[DFT (r2SCAN)] C15 CaAl2: net magnetic moment μ = 0.00 μ_B/atom